First-principles data

r2SCAN+rVV10 predicts that Mg3CdTe4 in P-4m2, tetragonal has a C11 of 61.2 GPa, a C12 of 23.4 GPa, a C13 of 34.3 GPa, a C33 of 49.4 GPa, a C44 of 18.8 GPa and a C66 of 7.8 GPa. r2SCAN+rVV10 gives C14H15N5S in P-1, triclinic a hull distance of 232 meV/atom, a cohesive energy of the solid of 4.84 eV per atom and a density ρ of 1.46 g/cm3. r2SCAN meta-GGA predicts that Li3BiO3 in P-1, triclinic has a Li–O nearest-neighbor distance of 1.87 Å and a Bi–O nearest-neighbor distance of 2.04 Å. HSE06 hybrid DFT predicts that SmP3O9 (samarium(III) metaphosphate) in C2221, orthorhombic (remark: 4f levels left out) has a theoretical E_gap of 7.53 eV. r2SCAN+rVV10 predicts that C12H8I4N2O2Ru in P-1 has a 2p orbital population per N atom (occupied states) of 3.4, a normalized first moment of the occupied N 2p projected density of states about the VBM of -5.55 eV, a 1s orbital population per H atom (occupied states) of 0.7, a normalized first moment of the occupied H 1s projected density of states about the VBM of -6.51 eV, a 4d orbital population per Ru atom (occupied states) of 6.9 and a normalized first moment of the occupied Ru 4d projected density of states about the VBM of -2.94 eV. r2SCAN shifted to the HSE06 gap predicts that FrInH4 in I41/amd, tetragonal has an ordinary refractive index at 589 nm of 1.75 and a refractive index n_c at 589 nm of 1.74. r2SCAN meta-GGA predicts that VNi2Pt2 in C2/c has a Fermi-level density of states of 1.00 per eV per atom. r2SCAN meta-GGA predicts that Mg4Ni2GaAl in P-6m2 has a dip position in the reflection spectrum of 480 nm and a R_min at the reflectivity dip of 47 %.